Simulation summary

orthorhombic Sn3Au8EuSr2 (Pnnm, orthorhombic); PBE+U; V/N 23.9 Å^3/atom
Si3C5 (P-43m); GW (G0W0@PBE); calculated band-gap energy 2.14 eV
orthorhombic Al2CuAg (Pmm2, orthorhombic), under uniaxial strain of +3% in the [001] direction; EAM (force field) (remark: doubtful: it relaxed to a cell whose proportions differ from the given one's by over 8%); strain energy 4.746 meV/atom; uniaxial stress σ (positive in tension) 3.142 GPa
Mg2SmCr9 (P4/mbm); GGA-PBE; unit-cell parameter a 8.299 Å; lattice constant c 5.143 Å